r²SCAN+rVV10 gives the Fd-3m ZnGa2O4(110)/Pnma CaZrO3(001) interface a work of interfacial separation of 2.34 J/m2, a shortest interatomic distance across the interface of 1.84 angstrom and a dipole-induced potential shift at the interface of 1.47 eV.